Calculated properties

| crystal | space group | case | theory | result |
|---|---|---|---|---|
| IrCo2 | No. 156 | P = 6 GPa | SevenNet-0 (machine-learned potential) | volume per atom 12.1 Å³/atom |
| SrPbTi2O6 | No. 25 | - | PBEsol0 | calculated smallest direct gap 4.182 eV |